{"compound": "Ni₂PtCu₂Al₅", "space_group": "P3m1", "method": "r²SCAN", "total magnetic moment per atom [Bohr magnetons per atom]": 0.00}
{"compound": "Mo₃N₄", "space_group": "P6₃mc", "method": "r²SCAN", "total magnetic moment per atom [Bohr magnetons per atom]": 0.00}
{"compound": "TiAl3-type TaNi₃", "method": "r²SCAN", "total magnetic moment per atom [Bohr magnetons per atom]": 0.00}
{"compound": "AuAl₃₆B₁₁N₄₈", "space_group": "P1", "method": "r²SCAN", "remark": "the magnetic order is undecided", "total magnetic moment per atom [Bohr magnetons per atom]": 0.02}
{"compound": "LaAu2Si2", "space_group": "I4/mmm", "method": "r²SCAN", "total magnetic moment per atom [Bohr magnetons per atom]": 0.00}
{"compound": "Li₂Mg₅In₂O₉", "space_group": "C2/m", "method": "r2SCAN+rVV10", "total magnetic moment per atom [Bohr magnetons per atom]": 0.00}
{"compound": "Ca9CdSiAs10", "space_group": "P-6", "method": "r2SCAN+rVV10", "total magnetic moment per atom [Bohr magnetons per atom]": 0.10}
{"compound": "Sc₂Ni₄Al₃", "space_group": "Cmce", "method": "r²SCAN", "total magnetic moment per atom [Bohr magnetons per atom]": 0.00}
{"compound": "YFeNiSi₂", "space_group": "I4̄m2", "method": "r²SCAN", "total magnetic moment per atom [Bohr magnetons per atom]": 0.00}
{"compound": "TiRu₄Al₅", "space_group": "Cmmm", "method": "r²SCAN", "total magnetic moment per atom [Bohr magnetons per atom]": 0.00}
{"compound": "Cs₂ZrTi₃O₉", "space_group": "P6₃/m", "method": "r²SCAN", "total magnetic moment per atom [Bohr magnetons per atom]": 0.00}
{"compound": "Mg3NiO4", "space_group": "Cm", "method": "r2SCANh", "remark": "the magnetic order is undecided", "total magnetic moment per atom [Bohr magnetons per atom]": 0.00}
{"compound": "CrSb2O6", "space_group": "C2/c", "method": "r2SCAN+U", "total magnetic moment per atom [Bohr magnetons per atom]": 0.00}
{"compound": "KLaMnWO₆", "space_group": "P2₁", "method": "HSE", "total magnetic moment per atom [Bohr magnetons per atom]": 0.00}
{"compound": "InAl₂Sb₃", "space_group": "C222", "method": "r2SCAN+rVV10", "total magnetic moment per atom [Bohr magnetons per atom]": 0.00}
{"compound": "Cu₂HfI₆", "space_group": "P2₁/c", "method": "r2SCAN+rVV10", "total magnetic moment per atom [Bohr magnetons per atom]": 0.00}
{"compound": "CaAuAs", "space_group": "P6₃/mmc", "method": "r²SCAN", "total magnetic moment per atom [Bohr magnetons per atom]": 0.00}
{"compound": "Ba₆Mg₁₉Al₄", "space_group": "R3m", "method": "r²SCAN", "remark": "the magnetic order is undecided", "total magnetic moment per atom [Bohr magnetons per atom]": 0.03}
{"compound": "CaSn2Cl6", "space_group": "P42/mnm", "method": "r2SCAN+rVV10", "total magnetic moment per atom [Bohr magnetons per atom]": 0.00}
{"compound": "BaCu3Ni3Mn(P2O7)4", "space_group": "P2", "method": "r2SCAN+U", "total magnetic moment per atom [Bohr magnetons per atom]": 0.00}
{"compound": "CaLa₂Mg₃Ag₃As₆", "space_group": "P31m", "method": "r²SCAN", "total magnetic moment per atom [Bohr magnetons per atom]": 0.00}
{"compound": "Ag₇Te₄", "space_group": "P4₃32", "method": "r2SCAN+rVV10", "total magnetic moment per atom [Bohr magnetons per atom]": 0.00}
{"compound": "Ra2Ni9B6", "space_group": "R-3c", "method": "r²SCAN", "total magnetic moment per atom [Bohr magnetons per atom]": 0.00}
{"compound": "Pt2Ag2Hg3", "space_group": "I4/mmm", "method": "r²SCAN", "total magnetic moment per atom [Bohr magnetons per atom]": 0.00}